α-cristobalite SiO2(101) with 4.9 single silanols per nm², band of the torsion of OH bonded to Si (one mode per cell) at the reacting site after the step B-O-H* + HfCl4 → B-O-HfCl3* + HCl (earlier: BCl3 binds at O-H and loses Cl as HCl, then H2O replaces the grafted group's Cl with OH, releasing HCl (twice)), 1.6 nm² cell by r2SCAN+rVV10 (remark: not checked against measurements; the product may have lower forms) → IIR per cell (E ⊥ surface) 39 km/mol